Task: estimate the r2SCAN+rVV10 result for 151Eu Mössbauer spectroscopy of Cl₄EuSr in P4/mmm, no. 123.
Answer: Eu isomer shift δ (vs. EuF₃) -14.8 mm/s, europium nuclear quadrupole coupling e²Qq 0.24 mm/s, Vzz at the Eu nucleus 0.187 ×10²¹ V/m² and (Vxx − Vyy)/Vzz at the Eu site 0.00